First-principles data

With PET-OMat-S (machine-learned potential), we obtain for WO3 [Pm-3m] (+2.4% biaxial strain in the (001) plane, other dimensions held) an elastic strain energy of 30.15 meV/atom and a mean in-plane stress (negative in compression) of 13.10 GPa.